crystal & symmetry & case & method & remark & result \\
\hline
orthorhombic LuNiSn & #62 & structure optimized with r2SCAN, axes chosen so that c > a > b & LAK & - & (ρ₀λ)_a, constant mean free path 19.5 ×10⁻¹⁶ Ω m²; ρλ along the b axis at constant λ 12.1 ×10⁻¹⁶ Ω m²; (ρ₀λ)_c, constant mean free path 24.1 ×10⁻¹⁶ Ω m²; ρλ product (constant mean free path, from the direction-averaged conductivity) 17.1 ×10⁻¹⁶ Ω m² \\
amorphous In-Ga-Zn oxide (In:Ga:Zn = 1:3:2) & - & O atom (neighbours Ga at 1.85 Å (which has 4 O), Ga at 1.88 Å (4 O), In at 2.12 Å (5 O); 3.12 Å from the defect) at an O vacancy (charge +2; the missing O was bonded to 1 In and 2 Ga; nearest metals Ga at 2.2 Å, In at 2.6 Å, Ga at 3.0 Å, Zn at 3.4 Å and In at 3.5 Å), 1 eV broadening, energy scale calibrated to ZnO's measured peak & r2SCAN with a full core hole & not checked against measurements; a learned potential made the glass; includes a lasting rearrangement of the glass & maximum cross-section σ$_{max}$ of the 1st of 4 O K-edge absorption peaks 0.97 Mb; O K-edge absorption cross section at the 2nd of 4 peaks 0.93 Mb; O K-edge XANES peak cross-section (peak 3 of 4) 0.90 Mb; photoabsorption cross-section σ at O K-edge peak 4 of 4 0.45 Mb \\
tetragonal HfO$_2$:La,W (P42/nmc, 12.5% La and 6.25% W relative to all cations) & - & fully relaxed Hf$_{26}$La$_4$W$_2$O$_{64}$ supercell, one special quasi-random structure & r2SCAN+rVV10 & this method missed its lab check; the tetragonal cell is distorted, and is tetragonal only on average & total energy relative to the ferroelectric orthorhombic phase (Pca21) -17.0 meV per formula unit \\
gas-phase dissociative ionization e⁻ + Ir(CO)(CNMe) → Ir(CO)⁺ + CNMe + 2 e⁻ & - & CNMe: methyl isocyanide & PBE0-D3(BJ)//ωB97X-D3(BJ) & not checked against measurements & minimum energy thermochemically required for the reaction at 0 K 11.04 eV \\
gaseous MoH2Cl2 & - & name: dichlorodihydridomolybdenum & ωB97M-V//ωB97X-D3(BJ) & not checked against measurements & IE_v 9.13 eV; E(neutral) − E(anion) with both at the neutral equilibrium geometry 1.83 eV; adiabatic electron affinity EA_ad 2.47 eV; anion vertical detachment energy 2.92 eV \\
cubic Ir & #225 & glide on (111) with slip vector 1/6[11-2], slip on the plane next to an existing intrinsic fault, twin nucleation & PBEsol on r2SCAN geometries & not checked against measurements & unstable SFE with respect to the perfect crystal, out-of-plane relaxation only 970 mJ/m²; γ at the end point of the slip curve, zero at the perfect crystal, atoms relaxed only perpendicular to the slip plane 365 mJ/m² \\
TaSi2 & P6222 & Ru migration by the vacancy mechanism, on Ta's site, paired with a vacancy of Ta, rich limits set by the pure elements or spontaneous vacancies, ignoring other compounds & PBEsol on r2SCAN geometries & the same calculation in r2SCAN missed its lab check; an upper bound; diffusion in real samples may be far faster & diffusion activation energy at the equilibrium vacancy concentration under Ta-rich conditions 8.83 eV; diffusion activation energy at the equilibrium vacancy concentration under Si-rich conditions 7.08 eV \\
gas-phase reaction SiF3(StBu) → SiF3(SH) + Me2C=CH2 & - & - & transition-state theory on CCSD(T)//PBE0-D3(BJ) & not checked against measurements & decadic logarithm of k∞ in s⁻¹ at a temperature of 200 °C -8.2; decadic logarithm of k∞ in s⁻¹ at a temperature of 300 °C -4.3; decadic logarithm of k∞ in s⁻¹ at a temperature of 400 °C -1.6 \\
bcc W & - & C in an interstitial position, in the lowest-energy configuration along its migration path & r2SCAN & the same calculation in PBEsol missed its lab check & Ω$_{rel}$ 8.3 Å3 \\
non-polar orthorhombic (Pbcn) HfO2 with Sr on 6.25% of the cation sites and compensating vacancies on 3.12% of the O sites, with the dopants filling adjacent cation planes in turn, normal to the polar phase's b axis & - & stress-free, Hf30Sr2O62 cell & PBEsol & not checked against measurements & total energy relative to the ferroelectric orthorhombic phase (Pca21) 97.3 meV per formula unit \\
amorphous InGaZnO$_4$ (a-InGaZnO$_4$) & - & Zn atom (bonded to 4 O; 3.62 Å from the defect) at interstitial H (charge -1; as a hydroxyl; nearest metals Ga at 2.2 Å, Zn at 2.3 Å, Ga at 2.7 Å, Ga at 2.7 Å and In at 3.0 Å) & r2SCAN & such values missed their lab check; a learned potential made the glass; metals trap two of the electrons, and in HSE06 such forms are almost never as stable as charge +1 & ⁶⁷Zn quadrupolar coupling constant C_Q 16.0 MHz; electric field gradient asymmetry parameter 0.63 \\
amorphous In-Ga-Zn oxide (In:Ga:Zn = 4:1:1) & - & In atom (bonded to 5 O; 3.72 Å from the defect) at an O vacancy holding one H (charge +1; as H on metal; the missing O was bonded to 4 In; nearest metals In at 2.0 Å, In at 2.3 Å, In at 2.6 Å, In at 2.6 Å and In at 3.5 Å) & LAK on r2SCAN geometries & such values missed their lab check, which had only other elements; a learned potential made the glass & C_Q(¹¹⁵In) -85 MHz \\
diamond cubic Si & #227 & defect pair of Fe in an interstitial position and a substitutional Sn impurity, charge +1, spin 3/2, about C2v symmetry, nucleus: Si with 4 Si at 2.35 to 2.36 Å, 4.77 Å from the atom with the most spin, mean of 2 alike & HSE06 & the isotropic part lacks core polarization & isotropic hyperfine constant a(²⁹Si) 2.68 MHz; ²⁹Si dipolar hyperfine coupling T (A∥ = a$_{iso}$ + 2T) -0.07 MHz \\
the reaction Sc(MeCp)* + H* → Sc* + MeCpH* on Al/Sc-terminated Al3Sc(111) & - & MeCpH: 1-methylcyclopentadiene & harmonic transition-state theory on RPBE//rev-vdW-DF2 & only an estimate, as no saddle converged & base-10 logarithm of the per-site forward rate constant in s⁻¹ at 200 °C and unit coverages -21.9; base-10 logarithm of the per-site forward rate constant in s⁻¹ at 300 °C and unit coverages -16.0; base-10 logarithm of the per-site forward rate constant in s⁻¹ at 400 °C and unit coverages -11.9; log₁₀(k_−1/s⁻¹), reverse step, per site with θ = 1 for each reacting adsorbate, T = 300 °C 6.9 \\
beta-Si$_3$N$_4$ & - & Re dopant on a Si site, minimum-energy configuration at every charge state & HSE06 & the supercell may bias an open shell's anisotropy; not checked against measurements & lowest principal value of the elastic dipole tensor for q = +1, E$_F$ = E$_{VBM}$ (positive = expansive) 4.6 eV; P$_2$ (principal elastic dipole components ordered P$_1$ ≤ P$_2$ ≤ P$_3$, positive = expansive), q = +1, E$_F$ = E$_{VBM}$ 14.6 eV; P$_{max}$(q = +1, E$_F$ = E$_{VBM}$), largest eigenvalue of the elastic dipole tensor (positive = expansion) 15.0 eV \\
dipolar dissociation (DD) channel e⁻ + BF$_3$(NH$_3$) → F⁻ + [BF$_2$(NH$_3$)]⁺ + e⁻ (gas phase) & - & - & r2SCAN-D4//ωB97X-D3(BJ) & not checked against measurements; a structure keeps a stray imaginary mode & minimum energy thermochemically required for the reaction at 0 K 9.40 eV \\